Within HSE06 hybrid DFT, L12 InPt3 (space group Pm-3m, #221) (at the r2SCAN equilibrium geometry) is found to have a Sharvin conductance per unit area through the (001) plane of 0.735 ×10¹⁵ S/m², a Sharvin conductance per unit area through the (110) plane of 0.731 ×10¹⁵ S/m² and a Sharvin conductance per unit area through the (111) plane of 0.746 ×10¹⁵ S/m².

GaPdSc (space group Pnma, #62) (after r2SCAN structural relaxation, unit cell with b < a < c) was studied in r2SCAN+SOC, where its Sharvin conductance per unit area through the (111) plane equals 0.585 ×10¹⁵ S/m².

NiZrSi (space group Pnma, #62) (after r2SCAN structural relaxation, unit cell with b < a < c) was studied in HSE06 hybrid DFT, where its Sharvin conductance per unit area through the (001) plane equals 0.0538 ×10¹⁵ S/m², its Sharvin conductance per unit area through the (100) plane equals 0.0434 ×10¹⁵ S/m², its Sharvin conductance per unit area through the (010) plane equals 0.0708 ×10¹⁵ S/m², its Sharvin conductance per unit area through the (110) plane equals 0.0669 ×10¹⁵ S/m², its Sharvin conductance per unit area through the (101) plane equals 0.0519 ×10¹⁵ S/m² and its Sharvin conductance per unit area through the (011) plane equals 0.0687 ×10¹⁵ S/m².

Within HSE06 hybrid DFT, β-molybdenum monoboride (space group Cmcm, #63) (remark: not checked against measurements) is found to have a Sharvin conductance per unit area through the (111) plane of 1.02 ×10¹⁵ S/m² and a ballistic conductance per area, mean over all planes of 1.00 ×10¹⁵ S/m².

La2Te5 (space group Cmcm) (r2SCAN structure, axes a < c < b) was studied in r2SCAN meta-GGA (remark: without dispersion, so weakly bound layers or chains may lie too far apart), where its Sharvin conductance per unit area through the (001) plane equals 0.415 ×10¹⁵ S/m², its Sharvin conductance per unit area through the (100) plane equals 0.414 ×10¹⁵ S/m², its Sharvin conductance per unit area through the (010) plane equals 0.00291 ×10¹⁵ S/m², its Sharvin conductance per unit area through the (110) plane equals 0.412 ×10¹⁵ S/m², its Sharvin conductance per unit area through the (101) plane equals 0.343 ×10¹⁵ S/m² and its Sharvin conductance per unit area through the (011) plane equals 0.413 ×10¹⁵ S/m².

PdLi2 (space group P6/mmm, #191) (at the r2SCAN equilibrium geometry) was studied in r2SCAN meta-GGA (remark: the lattice has imaginary phonons at 295 K in one or more functionals), where its Sharvin conductance per unit area through the (0001) plane equals 0.830 ×10¹⁵ S/m², its Sharvin conductance per unit area through the (10-10) plane equals 0.415 ×10¹⁵ S/m², its Sharvin conductance per unit area through the (11-20) plane equals 0.400 ×10¹⁵ S/m² and its Sharvin conductance per unit area through the (10-11) plane equals 0.716 ×10¹⁵ S/m².

Within r2SCAN+SOC, CsCl-type LuCd (space group Pm-3m) (r2SCAN structure) is found to have a Sharvin conductance per unit area through the (001) plane of 0.531 ×10¹⁵ S/m², a Sharvin conductance per unit area through the (110) plane of 0.614 ×10¹⁵ S/m² and a Sharvin conductance per unit area through the (111) plane of 0.642 ×10¹⁵ S/m².

AgTe3 (space group Im-3m, #229) (at the r2SCAN equilibrium geometry) was studied in r2SCAN meta-GGA (remark: without dispersion, so weakly bound layers or chains may lie too far apart; the lattice has imaginary phonons at 295 K in one or more functionals), where its Sharvin conductance per unit area through the (001) plane equals 0.518 ×10¹⁵ S/m², its Sharvin conductance per unit area through the (110) plane equals 0.619 ×10¹⁵ S/m² and its Sharvin conductance per unit area through the (111) plane equals 0.679 ×10¹⁵ S/m².

Within r2SCAN+SOC, D019 Ir3Mo (at the r2SCAN equilibrium geometry) is found to have a Sharvin conductance per unit area through the (0001) plane of 0.731 ×10¹⁵ S/m², a Sharvin conductance per unit area through the (10-10) plane of 0.717 ×10¹⁵ S/m², a Sharvin conductance per unit area through the (11-20) plane of 0.708 ×10¹⁵ S/m² and a Sharvin conductance per unit area through the (10-11) plane of 0.804 ×10¹⁵ S/m².

Within LAK, Hg3Sr (space group P63/mmc, #194) (at the r2SCAN equilibrium geometry) is found to have a Sharvin conductance per unit area through the (0001) plane of 0.622 ×10¹⁵ S/m², a Sharvin conductance per unit area through the (10-10) plane of 0.501 ×10¹⁵ S/m², a Sharvin conductance per unit area through the (11-20) plane of 0.515 ×10¹⁵ S/m² and a Sharvin conductance per unit area through the (10-11) plane of 0.581 ×10¹⁵ S/m².

Zr3Al2 (space group P42/mnm) (r2SCAN structure) was studied in HSE06 hybrid DFT, where its Sharvin conductance per unit area through the (001) plane equals 0.539 ×10¹⁵ S/m², its Sharvin conductance per unit area through the (100) plane equals 0.360 ×10¹⁵ S/m², its Sharvin conductance per unit area through the (110) plane equals 0.343 ×10¹⁵ S/m², its Sharvin conductance per unit area through the (101) plane equals 0.488 ×10¹⁵ S/m² and its Sharvin conductance per unit area through the (111) plane equals 0.452 ×10¹⁵ S/m².

CaIrIn4 (space group Pmma) (r2SCAN structure, axes b < c < a) was studied in HSE06 hybrid DFT, where its Sharvin conductance per unit area through the (111) plane equals 0.287 ×10¹⁵ S/m².

Al2BaSi2 (space group I4/mmm, #139) (at the r2SCAN equilibrium geometry) was studied in HSE06 hybrid DFT, where its Sharvin conductance per unit area through the (001) plane equals 0.152 ×10¹⁵ S/m², its Sharvin conductance per unit area through the (100) plane equals 0.173 ×10¹⁵ S/m², its Sharvin conductance per unit area through the (110) plane equals 0.177 ×10¹⁵ S/m², its Sharvin conductance per unit area through the (101) plane equals 0.173 ×10¹⁵ S/m² and its Sharvin conductance per unit area through the (111) plane equals 0.177 ×10¹⁵ S/m².

alpha-ThSi2-type LaSi2 (space group I41/amd) (r2SCAN structure) was studied in r2SCAN+SOC, where its Sharvin conductance per unit area through the (001) plane equals 0.495 ×10¹⁵ S/m², its Sharvin conductance per unit area through the (100) plane equals 0.532 ×10¹⁵ S/m², its Sharvin conductance per unit area through the (110) plane equals 0.538 ×10¹⁵ S/m², its Sharvin conductance per unit area through the (101) plane equals 0.521 ×10¹⁵ S/m² and its Sharvin conductance per unit area through the (111) plane equals 0.537 ×10¹⁵ S/m².

C15 ScAl2 (space group Fd-3m, #227) was studied in LAK (remark: not checked against measurements), where its Sharvin conductance per unit area through the (001) plane equals 0.528 ×10¹⁵ S/m², its Sharvin conductance per unit area through the (110) plane equals 0.544 ×10¹⁵ S/m², its Sharvin conductance per unit area through the (111) plane equals 0.544 ×10¹⁵ S/m² and its ballistic conductance per area, mean over all planes equals 0.543 ×10¹⁵ S/m².

IrNb (space group Pmma, #51) (r2SCAN-relaxed structure, b < c < a) was studied in DFT (PBEsol), where its Sharvin conductance per unit area through the (111) plane equals 1.01 ×10¹⁵ S/m².

InPd3 (space group Pm-3m, #221) (at the r2SCAN equilibrium geometry) was studied in r2SCAN meta-GGA, where its Sharvin conductance per unit area through the (001) plane equals 0.739 ×10¹⁵ S/m², its Sharvin conductance per unit area through the (110) plane equals 0.761 ×10¹⁵ S/m² and its Sharvin conductance per unit area through the (111) plane equals 0.762 ×10¹⁵ S/m².

Within r2SCAN+SOC, diplatinum silicide (space group I4/mmm, #139) (at the r2SCAN equilibrium geometry) is found to have a Sharvin conductance per unit area through the (001) plane of 0.916 ×10¹⁵ S/m², a Sharvin conductance per unit area through the (100) plane of 0.477 ×10¹⁵ S/m², a Sharvin conductance per unit area through the (110) plane of 0.514 ×10¹⁵ S/m², a Sharvin conductance per unit area through the (101) plane of 0.659 ×10¹⁵ S/m² and a Sharvin conductance per unit area through the (111) plane of 0.595 ×10¹⁵ S/m².

ScRuGe (space group P-62m) (r2SCAN structure) was studied in DFT (PBEsol), where its Sharvin conductance per unit area through the (0001) plane equals 0.554 ×10¹⁵ S/m², its Sharvin conductance per unit area through the (10-10) plane equals 0.0576 ×10¹⁵ S/m², its Sharvin conductance per unit area through the (11-20) plane equals 0.0585 ×10¹⁵ S/m² and its Sharvin conductance per unit area through the (10-11) plane equals 0.481 ×10¹⁵ S/m².

Ir7Mg4As6 (space group Im-3m, #229) (at the r2SCAN equilibrium geometry) was studied in r2SCAN+SOC, where its Sharvin conductance per unit area through the (001) plane equals 0.207 ×10¹⁵ S/m², its Sharvin conductance per unit area through the (110) plane equals 0.230 ×10¹⁵ S/m² and its Sharvin conductance per unit area through the (111) plane equals 0.243 ×10¹⁵ S/m².

Within LAK, Zn4Pd13La6 (space group Im-3m, #229) (at the r2SCAN equilibrium geometry) is found to have a Sharvin conductance per unit area through the (001) plane of 0.283 ×10¹⁵ S/m², a Sharvin conductance per unit area through the (110) plane of 0.286 ×10¹⁵ S/m² and a Sharvin conductance per unit area through the (111) plane of 0.287 ×10¹⁵ S/m².

AlB2-type MgB2 (space group P6/mmm) (r2SCAN structure) was studied in LAK, where its Sharvin conductance per unit area through the (0001) plane equals 0.692 ×10¹⁵ S/m², its Sharvin conductance per unit area through the (10-10) plane equals 0.823 ×10¹⁵ S/m², its Sharvin conductance per unit area through the (11-20) plane equals 0.825 ×10¹⁵ S/m² and its Sharvin conductance per unit area through the (10-11) plane equals 0.795 ×10¹⁵ S/m².

TaSiAs (space group P4/nmm) (r2SCAN structure) was studied in LAK, where its Sharvin conductance per unit area through the (001) plane equals 0.238 ×10¹⁵ S/m², its Sharvin conductance per unit area through the (100) plane equals 0.255 ×10¹⁵ S/m², its Sharvin conductance per unit area through the (110) plane equals 0.248 ×10¹⁵ S/m², its Sharvin conductance per unit area through the (101) plane equals 0.260 ×10¹⁵ S/m² and its Sharvin conductance per unit area through the (111) plane equals 0.257 ×10¹⁵ S/m².

Within r2SCAN meta-GGA, NbPS (space group Immm) (r2SCAN structure, axes a < b < c) is found to have a Sharvin conductance per unit area through the (001) plane of 0.193 ×10¹⁵ S/m², a Sharvin conductance per unit area through the (100) plane of 0.359 ×10¹⁵ S/m², a Sharvin conductance per unit area through the (010) plane of 0.350 ×10¹⁵ S/m², a Sharvin conductance per unit area through the (110) plane of 0.380 ×10¹⁵ S/m², a Sharvin conductance per unit area through the (101) plane of 0.354 ×10¹⁵ S/m² and a Sharvin conductance per unit area through the (011) plane of 0.347 ×10¹⁵ S/m².